GGA-PBE predicts that ZnSnSi2O7 (C2) has an orientationally averaged effective hole mass (harmonic average) of 1.994 mₑ.

LAK predicts that monoclinic ordered Sn₀.₁₂₅Si₀.₈₇₅C (#8) has an orientationally averaged effective hole mass (harmonic average) of 0.716 mₑ.